Sn2SSe2Te in P3m1 (lattice fixed to that of Mo2SSe2Te) was studied in PBE+D3(BJ), where its average distance from each atom to its closest neighbor equals 2.695 Å and its average Sn-site bond length (6 nearest neighbors) equals 2.818 Å.
A 2D sheet of Hf2SSe2Te (biaxial strain ε_∥ = +0.8%) was studied in PBEsol, where its average distance from each atom to its closest neighbor equals 2.624 Å, its geometric thickness (center to center of the outermost atoms) equals 3.433 Å, its shortest center-to-vertex distance in the Hf coordination polyhedron equals 2.524 Å and its d_max from Hf to its first coordination shell equals 2.884 Å.
Within PBEsol, Ge2BiSb3Te8 in Cm (uniaxially strained by -2.4% along [100], zero transverse strain) is found to have an average distance from each atom to its closest neighbor of 2.819 Å, a shortest center-to-vertex distance in the Ge coordination polyhedron of 2.720 Å and a d_max from Ge to its first coordination shell of 3.372 Å.
AlIn3P4 in Pmm2 (lattice fixed to that of In3AlAs4) was studied in PBEsol, where its average distance from each atom to its closest neighbor equals 2.541 Å and its average P-site bond length (4 nearest neighbors) equals 2.592 Å.
A 2D sheet of PtHfSSe3 (biaxial strain ε_∥ = +3%) was studied in PBEsol, where its average distance from each atom to its closest neighbor equals 2.511 Å, its geometric thickness (center to center of the outermost atoms) equals 3.167 Å, its shortest center-to-vertex distance in the S coordination polyhedron equals 2.489 Å and its d_max from S to its first coordination shell equals 2.494 Å.
TiO2 (titanium dioxide) in Fm-3m (lattice fixed to that of HfO2) was studied in PBE, where its average distance from each atom to its closest neighbor equals 2.196 Å and its average Ti-site bond length (8 nearest neighbors) equals 2.196 Å.
Al2S3 (aluminum sulfide) in Cc (-4.5% equibiaxial strain in (001), other strain components zero) was studied in PBEsol, where its average distance from each atom to its closest neighbor equals 2.204 Å, its shortest center-to-vertex distance in the S coordination polyhedron equals 2.162 Å and its d_max from S to its first coordination shell equals 2.304 Å.
Within PBE+D3(BJ), Ti4HfSe10 in P-3m1 (-3.6% equibiaxial strain in (0001), other strain components zero) is found to have an average distance from each atom to its closest neighbor of 2.540 Å, a shortest center-to-vertex distance in the Se coordination polyhedron of 2.522 Å and a d_max from Se to its first coordination shell of 2.613 Å.
Within PBE+D3(BJ), Sb4As3I3 in Cm (+4.5% uniaxial strain along [001], other dimensions held) is found to have an average distance from each atom to its closest neighbor of 2.870 Å, a shortest center-to-vertex distance in the I coordination polyhedron of 3.086 Å and a d_max from I to its first coordination shell of 3.819 Å.
Within r2SCAN, o-lithium manganese(III) oxide (+1.5% equibiaxial strain in (010), other strain components zero) is found to have an average distance from each atom to its closest neighbor of 1.965 Å, a shortest center-to-vertex distance in the O coordination polyhedron of 1.914 Å and a d_max from O to its first coordination shell of 2.288 Å.
Within PBEsol, Cr3Si (trichromium silicide) in Fm-3m (+3% equibiaxial strain in (110), other strain components zero) (remark: doubtful) is found to have an average distance from each atom to its closest neighbor of 2.470 Å, a shortest center-to-vertex distance in the Cr coordination polyhedron of 2.468 Å and a d_max from Cr to its first coordination shell of 2.524 Å.
Ga3InN4 in Amm2 (-1.5% equibiaxial strain in (010), other strain components zero) was studied in PBE, where its average distance from each atom to its closest neighbor equals 1.972 Å, its shortest center-to-vertex distance in the N coordination polyhedron equals 1.926 Å and its d_max from N to its first coordination shell equals 2.120 Å.
Within r2SCAN, YLa in R3m (-1.5% equibiaxial strain in (0001), other strain components zero) is found to have an average distance from each atom to its closest neighbor of 3.597 Å, a shortest center-to-vertex distance in the La coordination polyhedron of 3.608 Å and a d_max from La to its first coordination shell of 3.743 Å.
PtCo2Fe in Pmm2 (uniaxially strained by +2.4% along [010], zero transverse strain) was studied in PBEsol, where its average distance from each atom to its closest neighbor equals 2.516 Å, its shortest center-to-vertex distance in the Fe coordination polyhedron equals 2.484 Å and its d_max from Fe to its first coordination shell equals 2.633 Å.
Ni3Pt4CoSi8 in Pm (uniaxially strained by +2.4% along [001], zero transverse strain) was studied in PBE, where its average distance from each atom to its closest neighbor equals 2.363 Å and its shortest center-to-vertex distance in the Ni coordination polyhedron equals 2.270 Å.
corundum-type chromia (+2% equibiaxial strain in (10-10), other strain components zero) was studied in r2SCAN, where its average distance from each atom to its closest neighbor equals 1.991 Å, its shortest center-to-vertex distance in the O coordination polyhedron equals 1.990 Å and its d_max from O to its first coordination shell equals 2.043 Å.